crystal  space group  case  theory  vacuum work function [eV]
YMn2Si2 (1 0 0) surface  I4/mmm, No. 139  film thickness 3.8 Å  PBEsol+SOC  4.3
RhPt8Al2 (1 0 0) surface  C2/m, No. 12  film thickness 13.3 Å  HSE06  4.9
Ir2CuZn (1 1 0) surface  P4mm, No. 99  film thickness 5.7 Å  PBEsol  5.1
BaMgCu2 (11-20) surface  R-3m, No. 166  film thickness 9.0 Å  TM  2.9